Computed values

Crystal, System, Functional, Remark, "Log10 of the reaction probability per collision from the gas (300 °C, if the layer doesn't block it)"
dissociation of adsorbed CH3CH(CH3)OH into adsorbed CH3C(CH3)OH and H on Cl-precovered Ir(111) (7.8 Cl atoms per nm²), in-plane cell area 1.03 nm², harmonic transition-state theory on rev-vdW-DF2, "this method missed its lab check on clean surfaces' barriers; the barrier may be too high, as the path starts above the reactants' lowest state; the search may have missed a lower arrangement of the layer; the barrier may be too low, as DFT didn't follow the whole path; any barrier to entering the layer is left out; may be too fast, as any rise to the separated fragments isn't counted", -5.7
conversion of surface-bound CO to surface C and surface O on molybdenum (321) already carrying 9.0 CO per square nanometre, in-plane cell area 1.11 nm², harmonic transition-state theory on r2SCAN+rVV10//rev-vdW-DF2, the same calculation in rev-vdW-DF2 missed its lab check on clean surfaces' barriers; the layer has a lower arrangement that the search missed; the surface itself rearranges; counts from the reactant's rearranged layer; the search may have missed a lower arrangement of the layer; any barrier to entering the layer is left out; no saddle was found on the path, 0.0